Computed values

With PBEsol, we obtain for trigonal W₅MoN₆ (space group No. 156) a density of states within about 0.4 eV of the Fermi energy of 0.661 states/eV per atom. Calculations on trigonal PbSi₅C₅Sn (space group No. 156) (at 2 GPa) with LDA (remark: doubtful) yield a density of states within about 0.4 eV of the Fermi energy of 0.124 states/eV per atom. With PBEsol, we obtain for orthorhombic Co₈Ge₃Si (space group No. 25) (in the Pd₈Ge₃Si lattice) a density of states within about 0.4 eV of the Fermi energy of 1.454 states/eV per atom, an electron spin polarization in an energy window around E_F of -57.97 % and a maximum local spin moment of 1.415 Bohr magnetons. With PBE, we obtain for orthorhombic VGe₂ (space group No. 62) a density of states within about 0.4 eV of the Fermi energy of 0.716 states/eV per atom. With LDA, we obtain for spinel Ni₃O₄ a density of states within about 0.4 eV of the Fermi energy of 0.692 states/eV per atom. With WC, we obtain for HfWO4 (space group Pmn21) a density of states within about 0.4 eV of the Fermi energy of 0.340 states/eV per atom. Calculations on hexagonal Zr₅Sn₃O (space group No. 193) (shear strain of +4.5% between the [0001] and [11̄00] directions) with LDA yield a density of states within about 0.4 eV of the Fermi energy of 0.504 states/eV per atom, a strain energy per atom of 8.840 meV per atom and a σ_shear of 3.401 GPa. With PBE, we obtain for rutile VO₂ (antiferromagnetic order between adjacent (101) planes) a density of states within about 0.4 eV of the Fermi energy of 0.779 states/eV per atom, a maximum local spin moment of 0.388 Bohr magnetons and an energy difference E − E_FM (reference initialized as FM) of 81.01 meV per V atom. Calculations on monoclinic Co₄B₃ (space group No. 15) ((100)-plane biaxial strain: -1.5%) with PBE yield a density of states within about 0.4 eV of the Fermi energy of 0.946 states/eV per atom, an electron spin polarization in an energy window around E_F of -23.89 %, a maximum local spin moment of 0.307 Bohr magnetons, a strain energy per atom of 5.115 meV per atom and an average in-plane normal stress (+ tensile, − compressive) of -6.575 GPa. Calculations on orthorhombic TiTaNbRu₃ (space group No. 25) ((001)-plane biaxial strain: -0.75%) with PBEsol yield a density of states within about 0.4 eV of the Fermi energy of 0.754 states/eV per atom, a strain energy per atom of 1.363 meV per atom and an average in-plane normal stress (+ tensile, − compressive) of -2.227 GPa. With revPBE, we obtain for trigonal Ti₃Nb₃Al₂C₄ (space group No. 156) a density of states within about 0.4 eV of the Fermi energy of 0.358 states/eV per atom. Calculations on orthorhombic ZrTiGe₂ (space group No. 59) with PW91 yield a density of states within about 0.4 eV of the Fermi energy of 0.492 states/eV per atom. With r2SCAN, we obtain for Li4NbAu3O8 (space group C2/m) a density of states within about 0.4 eV of the Fermi energy of 0.256 states/eV per atom. With optB88-vdW, we obtain for HfCo6Ge3Si3 (space group P-6m2) (+1.5% uniaxial strain along [11-20]) a density of states within about 0.4 eV of the Fermi energy of 0.655 states/eV per atom. Calculations on TaMnB4 (space group P63mc) (no spin) with PBEsol yield a density of states within about 0.4 eV of the Fermi energy of 0.511 states/eV per atom and an E − E_FM (FM-initialized reference) of 55.70 meV per Mn atom. With PBE, we obtain for hexagonal Cu₁₁Ni (space group No. 187) (remark: doubtful) a density of states within about 0.4 eV of the Fermi energy of 0.423 states/eV per atom. With PBEsol, we obtain for tetragonal Nb₈Ni₂SnSi (space group No. 89) ((110)-plane biaxial strain: +0.75%) a density of states within about 0.4 eV of the Fermi energy of 0.888 states/eV per atom, a strain energy per atom of 1.710 meV per atom and an average in-plane normal stress (+ tensile, − compressive) of 2.507 GPa. Calculations on trigonal Zr₂Nb₄C₃N₃ (space group No. 156) ((101̄0)-plane biaxial strain: -2.4%) with PBE yield a density of states within about 0.4 eV of the Fermi energy of 0.276 states/eV per atom, a strain energy per atom of 26.56 meV per atom and an average in-plane normal stress (+ tensile, − compressive) of -15.72 GPa. Calculations on monoclinic HfZr₆TiN₈ (space group No. 10) (under uniaxial strain of +3% in the [010] direction) with AM05 yield a density of states within about 0.4 eV of the Fermi energy of 0.347 states/eV per atom. With optB86b-vdW, we obtain for hexagonal Y₅Pb₃ (space group No. 193) (+3% (101̄0) biaxial strain, out-of-plane dimension fixed) a density of states within about 0.4 eV of the Fermi energy of 0.716 states/eV per atom. With PBEsol, we obtain for tetragonal Sr₃Mo₂O₇ (space group No. 139) (in the Sr₃V₂O₇ lattice) a density of states within about 0.4 eV of the Fermi energy of 0.336 states/eV per atom. Calculations on orthorhombic RuV₃O₈ (space group No. 65) with PBE (remark: doubtful) yield a density of states within about 0.4 eV of the Fermi energy of 0.543 states/eV per atom, an electron spin polarization in an energy window around E_F of 52.19 % and a maximum local spin moment of 0.643 Bohr magnetons. With r2SCAN, we obtain for orthorhombic W₂MoReS₈ (space group No. 44) a density of states within about 0.4 eV of the Fermi energy of 0.222 states/eV per atom. Calculations on hexagonal La₅AgPb₃ (space group No. 193) ((101̄0)-plane biaxial strain: +1.6%) with PBE+D3(BJ) (remark: doubtful) yield a density of states within about 0.4 eV of the Fermi energy of 0.954 states/eV per atom. Calculations on orthorhombic Mo₂RuCuAl₈ (space group No. 25) with PBE yield a density of states within about 0.4 eV of the Fermi energy of 0.470 states/eV per atom. With r2SCAN+D3(BJ), we obtain for monoclinic NbW₃S₈ (space group No. 8) (under uniaxial strain of -1% in the [010] direction) a density of states within about 0.4 eV of the Fermi energy of 0.288 states/eV per atom, a strain energy per atom of 1.415 meV per atom and a uniaxial tensile stress (negative in compression) of -2.296 GPa. Calculations on trigonal CdMn₂Te₃ (space group No. 164) with PBEsol yield a density of states within about 0.4 eV of the Fermi energy of 0.320 states/eV per atom and a maximum local spin moment of 4.003 Bohr magnetons. With PBEsol, we obtain for tetragonal Hf₈N₅ (space group No. 115) (under uniaxial strain of +1.2% in the [001] direction) a density of states within about 0.4 eV of the Fermi energy of 0.427 states/eV per atom and a uniaxial tensile stress (negative in compression) of 3.644 GPa. Calculations on trigonal W₂Nb₂SeTe₇ (space group No. 156) with vdW-DF2 (remark: doubtful) yield a density of states within about 0.4 eV of the Fermi energy of 0.468 states/eV per atom. With PBE, we obtain for trigonal WSiC₂ (space group No. 156) a density of states within about 0.4 eV of the Fermi energy of 0.361 states/eV per atom. With LDA, we obtain for InBPSb (space group P3m1) a density of states within about 0.4 eV of the Fermi energy of 0.340 states/eV per atom. Calculations on orthorhombic Hf₈CN₃ (space group No. 21) (at 4 GPa) with PBEsol yield a density of states within about 0.4 eV of the Fermi energy of 0.404 states/eV per atom.